Simulation summary

When BaFe4Ti2O11 [C2/c] is calculated with hybrid DFT (HSE06), the calculated direct gap E_g^dir is 3.04 eV.